Calculated properties

Compound; Space group; System; Method; Result
In8WP7F48; P-1; -; r²SCAN; bulk modulus 14 GPa
Mo2Ba3O8; C2/c; (310)-oriented surface; r²SCAN; γ_surf 0.56 J m-2